We ran r2SCAN on AlRe3Th2 in P63/mmc and found that its volume is 19.8 Å3/atom.

We ran r2SCAN+rVV10 on NO2AgF6 in R-3 and found that its D_calc is 3.51 g/cc and its cohesive energy of the solid is 2.67 eV per atom.

When Mg6SbPN2 in P4/mmm (temperature: 300, carriers: holes, doping: 19) is calculated with strained cells' stresses (r2SCAN+rVV10), the longitudinal modulus M passed to AMSET is 193 GPa.

When O-form diphosphorus pentoxide is calculated with HSE06, the ε_s is 4.5.